Ti2CdC (P63/mmc): calculated and measured properties

Lattice constant a
- lab: 3.099 Å (H phase)
- lab: 3.1 Å (MAX phase)
- calculated, r²SCAN: 3.091 Å

Lattice constant c
- lab: 14.41 Å (MAX phase)
- calculated, r²SCAN: 14.46 Å